Calculated properties

Ba4HfTi3O12 (space group R3m), temperature: 300, doping: 20
functional: a constant relaxation time in r2SCAN with spin-orbit coupling
CRTA Seebeck coefficient α at an n-type carrier density of 10²⁰ cm⁻³ and 300 K: -244 μV K⁻¹
p-type Seebeck coefficient S (CRTA, p = 10²⁰ cm⁻³, T = 300 K): 350 μV K⁻¹

LiZrIrSn (space group F-43m), temperature: 300, doping: 20
functional: a constant relaxation time in r2SCAN
CRTA Seebeck coefficient α at an n-type carrier density of 10²⁰ cm⁻³ and 300 K: -335 μV K⁻¹
p-type Seebeck coefficient S (CRTA, p = 10²⁰ cm⁻³, T = 300 K): 254 μV K⁻¹

Na3Li4Ca4Bi5 (space group I-4), temperature: 300, doping: 20
functional: a constant relaxation time in r2SCAN with spin-orbit coupling
CRTA Seebeck coefficient α at an n-type carrier density of 10²⁰ cm⁻³ and 300 K: -106 μV K⁻¹
p-type Seebeck coefficient S (CRTA, p = 10²⁰ cm⁻³, T = 300 K): 255 μV K⁻¹

CsCaBi (space group P4/nmm), temperature: 300, doping: 20
functional: a constant relaxation time in r2SCAN with spin-orbit coupling
CRTA Seebeck coefficient α at an n-type carrier density of 10²⁰ cm⁻³ and 300 K: -35 μV K⁻¹
p-type Seebeck coefficient S (CRTA, p = 10²⁰ cm⁻³, T = 300 K): 248 μV K⁻¹